When TaNbMoP3 (Cm) is calculated with vdW-DF3-opt1, the electronic DOS in a window of about ±0.4 eV centered on the Fermi energy is 0.391 states/eV per atom.
When a neutral Zn vacancy in Sc4RhZnGa2 (R-3m) (32-atom cell) is calculated with DFT (r2SCAN), the electronic DOS in a window of about ±0.4 eV centered on the Fermi energy is 0.544 states/eV per atom.
When selenium-site chlorine (site 3 of 3) in In6GaTe4Se3 (Cm) (1 out of 9) is calculated with DFT-LDA, the electronic DOS in a window of about ±0.4 eV centered on the Fermi energy is 0.431 states/eV per atom.
We ran HSEsol on In substituting for Mg in MgLa2CBi (P4/mmm) (1 in 6) and found that its electronic DOS in a window of about ±0.4 eV centered on the Fermi energy is 0.335 states/eV per atom.
When molybdenum mononitride (P3m1) is calculated with r²SCAN-L, the electronic DOS in a window of about ±0.4 eV centered on the Fermi energy is 0.587 states/eV per atom.
We ran HSE06+D3(BJ) on Pt5S5Se3Te2 (P3m1) (remark: doubtful: it relaxed to a cell whose proportions differ from the given one's by over 8%) and found that its electronic DOS in a window of about ±0.4 eV centered on the Fermi energy is 0.203 states/eV per atom.
When Y4Bi3 (I-43d) is calculated with OFR2, the electronic DOS in a window of about ±0.4 eV centered on the Fermi energy is 0.971 states/eV per atom.
When a neutral vacancy on the rhodium sublattice in full-Heusler LiRhGa2 (64-site supercell) is calculated with DFT (PBEsol), the electronic DOS in a window of about ±0.4 eV centered on the Fermi energy is 0.353 states/eV per atom.